First-principles data

amorphous In-Ga-Zn-O (In:Ga:Zn = 3:1:1), In atom (with a share of the trapped electrons; neighbours O at 2.13, 2.24, 2.25, 2.26 and 2.31 Å; nearest metal In at 2.89 Å; 2.47 Å from the defect) at an O vacancy holding one H (charge -1; as H on metal; the missing O was bonded to 4 In; nearest metals In at 2.1 Å, In at 2.1 Å, In at 2.5 Å, In at 2.6 Å and In at 2.8 Å)
functional: DFT-r2SCAN
remark: such values missed their lab check, which had only other elements; a learned potential made the glass; it may ionize in a larger cell; metals trap two of the electrons, and in HSE06 such forms are almost never as stable as charge +1
¹¹⁵In NQCC (C_Q): 177 MHz
asymmetry parameter η of the electric field gradient tensor: 0.29

gaseous AlH(NH3), name: amminehydridoaluminium
functional: G0W0@ωB97X-D3(BJ)//ωB97X-D3(BJ)
binding energy of occupied level 1 counted down from the HOMO, degenerate levels counted once: 6.9 eV

amorphous In-Ga-Zn oxide (In:Ga:Zn = 2:1:3), O atom (bonded to 3 In; 3.17 Å from the defect) at an O vacancy holding one H (charge +1; as H on metal; the missing O was bonded to 2 In and 2 Zn; nearest metals Zn at 2.0 Å, In at 2.1 Å, In at 2.4 Å, Zn at 2.5 Å and Zn at 3.5 Å)
functional: DFT-r2SCAN
remark: such values missed their lab check; a learned potential made the glass
C_Q(¹⁷O): 5.24 MHz
asymmetry parameter η of the electric field gradient tensor: 0.58

a Ga dangling bond (backed by three N) near the interface of SiO2 on the polar faces of GaN, 0.7 Å into the GaN from interface 1, the Ga face, (0001), of GaN against SiO2, total charge 0, reaction: Ga• + NH3 → Ga-NH2 + H
functional: r²SCAN+rVV10
remark: one path at one site in one model; the released atom ends up bonded, not free; only one step of a longer route, starting from an intermediate; not checked against measurements
energy of the initial state with respect to the neutral dangling bond plus free NH3: -1.67 eV
energy of the transition state with respect to the neutral dangling bond plus free NH3: -0.27 eV
final-state energy on the reaction path, measured from the unreacted neutral dangling bond and isolated NH3: -0.59 eV

product adduct in the gas-phase ligand-exchange reaction of RuOF4 with AlH(CH3)2 to give RuH(O)F3 and Al(CH3)2F, singlet state
functional: ωB97X-D3(BJ)
length of the Ru–F bond that is cleaved in the reaction: 2.15 Å
MBO(Ru–F) for the bond broken during the reaction: 0.37
length of the Al–H bond that is cleaved in the reaction: 3.09 Å
MBO(Al–H) for the bond broken during the reaction: 0.00
distance between the Ru and H atoms that become bonded in the reaction: 1.56 Å
Mayer bond index of the Ru-H bond that the reaction creates: 0.88

a-InGaZnO4 terminated by OH at an areal density of 6.9 nm⁻², band of the O-H stretch of hydrogen-bonded OH bonded to Ga (one mode per cell) at the reacting site after the step O-SnMe3* + H2O → O-SnMe2(OH)* + CH4 (earlier: SnMe4 binds at O-H and loses Me as CH4), lateral cell size 1.2 nm²
functional: r²SCAN+rVV10
remark: not checked against measurements; one small patch, and a learned potential made the glass; the product may have lower forms
IR intensity per cell from the dynamic dipole normal to the surface: 45 km/mol

amorphous Ga2O3 (a-Ga2O3), Ga atom (neighbours O at 1.83, 1.84 and 1.87 Å; H at 1.53 Å; nearest metal Ga at 3.01 Å; 1.53 Å from the defect) at interstitial H (charge -1; as H on metal; nearest metals Ga at 1.5 Å, Ga at 2.6 Å, Ga at 2.6 Å, Ga at 2.7 Å and Ga at 3.4 Å)
functional: HSE06 ΔSCF on r²SCAN geometries
remark: not checked against measurements; a learned potential made the glass; usually not the lowest form at this charge; without the cell's charged background, about 0.2 eV higher per unit of positive charge
Ga 2p binding energy relative to the average for gallium in the defect-free film: -0.68 eV

the reaction CH2* → CH* + H* on Si-terminated IrSi(011) (axes b < a < c) precovered with 7.6 Si per nm², 1.57 nm² cell
functional: optB88-vdW//rev-vdW-DF2
remark: not checked against measurements
energy of reaction with all species adsorbed separately: -0.43 eV

protolytic cleavage of a ligand from TiBr4 by CH3CH(CH3)OH yielding Ti(CH3CH(CH3)O)Br3 and HBr in the gas phase
functional: ωB97X-D3(BJ)
change in entropy from reactants to products at 298 K and 1 bar: -11.7 J/(mol K)

clean Ir(111) surface, N atom (bonded to O and Co) of intact adsorbed Co(CO)3(NO), coverage 0.98 × 10¹⁴ cm⁻²
functional: r²SCAN+rVV10
remark: at best metastable, as a reacted form is lower
interatomic distance between bonded N and O atoms: 1.14 Å
interatomic distance between bonded N and Co atoms: 1.62 Å
z − z(top heavy atom of the adsorbate-free surface): 3.8 Å

Ge–Si bond oxidation by aqueous H2O2/HCl in the GeH(SiH3)(OH)-SiH3 cluster model of SiGe, microsolvated by 3 additional waters, 1 M etchant with its components preassociated, oxidation via a stepwise route
functional: ωB97M-V/SMD//B3LYP-D4
remark: this method missed its lab check
E_elec(RC) rel. to isolated reactants: -48.5 kJ/mol
relative electronic energy of TS1 (Si–O formation and 2 H transfers, separated reactants taken as zero): 22.7 kJ/mol
electronic energy of the first intermediate relative to the separated reactants (with the bond whole): 10.5 kJ/mol
E_el(TS2, Ge–Si cleavage) − E_el(separated reactants): 25.3 kJ/mol
electronic energy of the second intermediate relative to the separated reactants (with the bond broken and nothing in its place): -5.4 kJ/mol
electronic energy of the third transition state relative to the separated reactants (Ge-O forms, O-O breaks and H transfer): 27.7 kJ/mol

V_W in the near-interface region of amorphous HfO2 on a WSe2 monolayer, distance 3.2 Å from interface 2 into the WSe2 monolayer, site bonded to 6 Se atoms
functional: TASK
remark: one site in one model; one charge is only metastable; the carrier is trapped on other atoms nearby; not converged with the cell's size; the same calculation in HSE06 missed its lab check
trap level E_t(-3/-4) measured from E_V of the WSe2 monolayer: 1.55 eV

bilayer of GaSe-type GaInS2 (S-In-Ga-S from the bottom) on PtSe2 in AbC AccA stacking, stacking listed bottom to top, anions in uppercase, layers strained to a common in-plane lattice constant
functional: r²SCAN+rVV10
remark: not checked against measurements
calculated band gap: 1.55 eV

amorphous indium zinc oxide with an atomic In:Zn ratio of 1:2, In atom (bonded to 6 O; to 5 O without the defect; 2.66 Å from the defect) at interstitial H (charge +1; as a hydroxyl; nearest metals Zn at 2.3 Å, Zn at 2.5 Å, In at 2.7 Å, In at 2.7 Å and In at 2.7 Å)
functional: DFT-r2SCAN
remark: such values missed their lab check, which had only other elements; a learned potential made the glass
¹¹⁵In NQCC (C_Q): 286 MHz
asymmetry parameter η of the electric field gradient tensor: 0.61

clean TiN(100) slab, C atom (in C2H6Ga; bonded to 3 H and Ga; one of 2 alike) of the adsorbed product of the step GaMe3 → GaMe2* + Me*, coverage 0.86 × 10¹⁴ cm⁻²
functional: PBEsol ΔSCF on r²SCAN+rVV10 geometries
remark: not checked against measurements; the program warned about the relaxation's electronic state; the product may have lower forms
work-function-corrected C 1s BE shift (adsorbate-free surface Φ added) relative to C coordinated to 3 H and one Ga in trimethylgallium (TMG) vapor: -2.69 eV

the aqueous cleavage of the Si-Si bond of SiH(OH)2-SiH3 (a cluster model of silicon) by water (helped by H3PO4), 3 further explicit waters, etchant at 1 mol/L, direct path with no adduct
functional: r²SCAN-D4/SMD//B3LYP-D4
remark: this method missed its lab check
Gibbs free energy of the reactant complex relative to the separated reactants at 25 °C: 11.2 kJ/mol
activation free energy with respect to the isolated reactants at 25 °C (Si–Si scission with Si–O formation and 2 H transfers): 94.0 kJ/mol
free energy of the product complex with respect to the isolated reactants at 25 °C: -96.1 kJ/mol